First-principles data

Compound & Space group & System & Method & Remark & Isotropic ⁸⁹Y hyperfine coupling a [MHz] & Axial ⁸⁹Y hyperfine coupling b (A∥ = a + 2b) [MHz] \\
\hline
hafnon (HfSiO$_4$) & - & substitutional F impurity at the O site paired with a substitutional Y impurity at the Hf site, charge +1, spin 1/2, about Cs symmetry, nucleus: Y with 7 O at 2.16 to 2.45 Å and 1 F at 2.30 Å, part of the defect, 2.45 Å from the atom with the most spin & HSE06 & the isotropic part lacks core polarization & 3.03 & 0.07 \\
cubic Y2O3 & Ia-3 & Zn on Y's site, charge -2, spin 1/2, on the Y site with 6 O at a mean 2.28 Å, about C1 symmetry, nucleus: Y with 6 O at 2.25 to 2.35 Å, 3.17 Å from the atom with the most spin & PBEsol on HSE06 geometries & this charge is never the stable one; the isotropic part lacks core polarization & -21.5 & -1.97 \\